First-principles data

At the DFT (r2SCAN) level, an In atom (with a share of the trapped electrons; neighbours O at 2.16, 2.18, 2.20, 2.22 and 2.33 Å; nearest metal Zn at 3.13 Å; 1.8 Å from the defect) at an O vacancy (charge 0; the missing O was bonded to 2 In and 1 Ga; nearest metals In at 1.7 Å, In at 1.8 Å, Ga at 2.4 Å, In at 3.0 Å and Ga at 3.4 Å) in amorphous multicomponent oxide with In, Ga and Zn cations in a mole ratio of 3:2:1 (remark: such values missed their lab check, which had only other elements; a learned potential made the glass) shows a quadrupole coupling C_Q of ¹¹⁵In of -152 MHz and a field-gradient asymmetry η of 0.79.